Task: estimate the LDA + Kubo-Greenwood on PBEsol geometries result for randomly placed Si vacancies in IrSi in Pnma (6.0 per 100 lattice sites, or 12% of the Si sites, atoms at rest, averaged over directions) (remark: not checked against measurements; part may come from the host's own distortion; a cell changed shape, which a film might not allow).
Answer: residual resistivity 193 μΩ cm and residual resistivity per defect concentration 32 μΩ cm per % of sites

Task: estimate the r2SCAN+rVV10//rev-vdW-DF2 result for MoO₂Cl₂(a) → MoOCl₂(a) + O(a) on the Si-terminated (112) face of the tetragonal polymorph of MoSi₂ (remark: this method puts whole depositions too far uphill).
Answer: reaction energy (each species adsorbed separately) -0.68 eV